First-principles data

A neutral vacant Pt site (next to 8 Pt and 4 V) in VPt6Pd (space group P4/mmm) (simulation box of 32 atoms) was studied in DFT (r2SCAN), where its mean density of states in a window of roughly ±0.4 eV centred on EF equals 0.948 states/eV per atom.
Zr2O (space group P-31m) was studied in DFT (r2SCAN), where its mean density of states in a window of roughly ±0.4 eV centred on EF equals 0.434 states/eV per atom.
Zr3InCN (space group P-3m1) was studied in r2SCAN+D3(BJ)-ATM, where its mean density of states in a window of roughly ±0.4 eV centred on EF equals 0.358 states/eV per atom.
Neutral H in an interstitial position in Y3Pd2 (space group R-3) (simulation box of 30 atoms) was studied in MS-PBEl, where its mean density of states in a window of roughly ±0.4 eV centred on EF equals 0.920 states/eV per atom.